First-principles data

optB88-vdW//rev-vdW-DF2 gives the reaction Ru(dmpd)2* → Ru(CH3C(CH)CHC(CH2)CH3)(dmpd)* + H* on Ru(10-15) (dmpd: 2,4-dimethylpentadienyl) (remark: this method puts whole depositions too far uphill) a surface reaction energy ΔE, each adsorbate in its own cell of -1.55 eV.